Computed values

cubic MgZnAl₄O₈ (F4̄3m); RPBE; mixing enthalpy with respect to Fd3̄m ZnAl₂O₄ and Fd3̄m MgAl₂O₄: -1.592 meV per atom
rhombohedral Sc₄SbAs₃Se₈Te₄ (R3m); r2SCAN+D3(BJ); crystal density: 5.447 g/cm^3; avg. NN distance rNN: 2.723 angstrom; unit-cell parameter a: 7.845 angstrom; c-axis length: 28.63 angstrom; average distance between Sb and its 6 nearest neighbours: 2.870 angstrom; average distance between As and its 6 nearest neighbours: 2.792 angstrom